First-principles data

| crystal | space group | functional | result |
|---|---|---|---|
| CoCu | R-3m | r²SCAN | imaginary part of the interband dielectric function at 0.5 eV 63; imaginary part of the interband dielectric function at 0.75 eV 75; imaginary part of the interband dielectric function at 1 eV 60; imaginary part of the interband dielectric function at 1.25 eV 45; imaginary part of the interband dielectric function at 1.5 eV 29; imaginary part of the interband dielectric function at 2 eV 20 |
| β-CsSb | P21/c | r2SCAN+rVV10 shifted to the HSE06 gap | RI at 589 nm (almost normal to the bc plane) 2.98; refractive index at 589 nm at 6° to the c axis 3.08; b-axis refractive index at 589 nm 3.69 |
| rhombohedral AlMg4Zn2 | R-3m, no. 166 | r²SCAN | mean atoms-in-molecules (AIM) basin volume for Mg 7.9 Å³; mean atoms-in-molecules (AIM) basin volume for Zn 37.7 Å³; mean atoms-in-molecules (AIM) basin volume for Al 29.3 Å³ |
| monoclinic Hf2Zr3 | C2/c, no. 15 | r²SCAN | spectral width of the hyperbolic regime 0.00 eV; average interband dielectric loss factor ε″ over the 800–2500 nm band 40 |
| RbKRhF6 | P3m1 | r²SCAN | mean atoms-in-molecules (AIM) basin volume for Rb 22.9 Å³; mean atoms-in-molecules (AIM) basin volume for K 19.2 Å³; mean atoms-in-molecules (AIM) basin volume for Rh 10.4 Å³; mean atoms-in-molecules (AIM) basin volume for F 14.3 Å³ |
| monoclinic B3Ca4O10Y | Cm, no. 8 | r2SCAN shifted to the HSE06 gap | energy at which direct absorption first reaches 1 per micrometre 6.98 eV; theoretical absorption onset energy minus bandgap 0.73 eV; energy at which direct absorption first reaches 10 per micrometre 7.59 eV; α_direct at λ = 589 nm 0.00 per μm; photovoltaic efficiency limit of a 0.5 μm film from direct optical transitions 0.0 % |
| tetragonal Ni2RhTi3 | P4/mmm, no. 123 | r²SCAN | minimum Ti–Ni interatomic distance 2.50 Å; minimum Ti–Rh interatomic distance 2.67 Å |
| NaPdNp2Se4 | Cmcm | r²SCAN | magnetization 0.41 T; spin polarization ratio at the Fermi level 58 % |